CaMg2Cu2 (P-1) by BEEF-vdW -> density of states within about 0.4 eV of the Fermi level 0.481 states/eV per atom
VMnGaC (P-3m1), neutral N interstitial, 32-atom host supercell by DFT-PBEsol -> density of states within about 0.4 eV of the Fermi level 0.617 states/eV per atom, spin polarisation near the Fermi level -5.75 %, largest spin moment on one atom 1.999 μB
Sr2MgAg3Bi4 (C222), Ca substituting for Sr, sublattice concentration 1/6 by BLYP -> density of states within about 0.4 eV of the Fermi level 0.161 states/eV per atom
Y8Sn5Bi (I-4), neutral Bi-on-Y antisite (site 1 of 2), 28-atom cell by r2SCAN+SOC -> density of states within about 0.4 eV of the Fermi level 0.451 states/eV per atom
Ge2Si5C (Cm), B substituting for Si (site 4 of 5), sublattice concentration 1/30 by GFN1-xTB (tight binding) -> density of states within about 0.4 eV of the Fermi level 0.155 states/eV per atom
Au3Cu12Zn10Ag2 (C2), long dopant–dopant distance by r2SCAN+D4+SOC (remark: doubtful) -> density of states within about 0.4 eV of the Fermi level 0.298 states/eV per atom
Sn4BiTe5 (I4/m), Se substituting for Te (next to 1 Bi and 5 Sn), sublattice concentration 1/15 by HSE12s -> density of states within about 0.4 eV of the Fermi level 0.348 states/eV per atom
HfRh2Ga (P4/mmm), neutral N interstitial, 32-atom host supercell by r2SCAN+SOC -> density of states within about 0.4 eV of the Fermi level 0.380 states/eV per atom
BaInP (P4/nmm), neutral In-on-Ba antisite, 24-atom cell by DFT-r2SCAN (remark: doubtful: the average over energy may be far from the value at the Fermi level itself, and can even change the other way) -> density of states within about 0.4 eV of the Fermi level 0.263 states/eV per atom
SrCrNiP2 (F222) by TM -> density of states within about 0.4 eV of the Fermi level 0.655 states/eV per atom
Hf4Co7Ge6 (Im-3m) by DFT (LDA) -> density of states within about 0.4 eV of the Fermi level 0.517 states/eV per atom
parkerite-type Rh3Bi2Se2 by DFT (LDA) -> density of states within about 0.4 eV of the Fermi level 0.507 states/eV per atom